* MnRb₂GeCl₆ (space group Fm3̄m, No. 225): HSE06 narrowing of the HSE06 gap on aligning the spins 0.63 eV, HSE06 gap with parallel spins 2.84 eV
* ScRbBr₃ (space group P6₃/mmc, No. 194): r²SCAN+rVV10 density 4.03 g/cm³, energy above competing phases 10 meV/atom, cohesive energy 3.78 eV/atom, states at Fermi level 0.39 per eV per atom
* Co21Ir2Pt6 (space group C2/m): r²SCAN volume 12.2 Å³/atom
* K4Ra2SnAs4 (space group P63cm): r²SCAN+rVV10 formation energy -0.81 eV/atom